Within DFT-r2SCAN, Ru5GaGe4 (space group P4/mmm, #123) is found to have a reflectance (450 nm) of 52 %, a reflectance (550 nm) of 45 %, a reflectance (633 nm) of 42 % and a reflectance (650 nm) of 42 %.